Computed values

| Crystal | Symmetry | System | Theory | Remark | Binding energy E_b of one inserted Br atom [eV] |
|---|---|---|---|---|---|
| wolframite-type ScNbO4 | - | bromine interstitial defect | r²SCAN | with one O atom pushed out of its site, with the framework broken | -5.90 |
| BiIn2Te3 | Immm, no. 71 | bromine interstitial defect | r2SCAN+rVV10 | with one In atom pushed out of its site, sensitive to the k-mesh, with the framework broken | -0.64 |